First-principles data

DFT-HSE06 run on Be on In's site in free-standing monolayer InSe finished: highest stable charge state = 1 e, lowest thermodynamically stable charge state = -1 e
DD-RSH-CAM run on MgO, substitutional Ba on the Mg site (Ba_{Mg}) finished: maximum stable charge state = 3 e, lowest stable defect charge state = 0.00 e
r2SCAN with HSE06 band edges run on CuAu-ordered AlGaAs2, substitutional Hf on the Ga site (Hf_{Ga}), an ordered alloy (remark: this method missed its lab check) finished: maximum stable charge state = 1 e, lowest stable defect charge state = 0.00 e
r2SCAN with HSE06 band edges run on alpha-quartz GeO2, interstitial Zn atom (Zn_{i}) (remark: a further charge may be stable; a lower state may be missing) finished: maximum stable charge state = 2 e, lowest stable defect charge state = 0.00 e